First-principles data

According to rev-vdW-DF2, the band of the bend of OH bonded to Si and Zr (one mode per cell) at the reacting site after the step O-SiMe3* + ZrCl4 → O-ZrCl3* + SiMe3Cl (earlier: SiMe3(NMe2) binds at O-H and loses NMe2 as HNMe2) on α-cristobalite SiO2(101) surface with 4.9 single silanol groups per nm² (1.6 nm² cell) (remark: such values missed their lab check in r2SCAN+rVV10; the product may have lower forms) has a harmonic wavenumber of 1104 cm-1.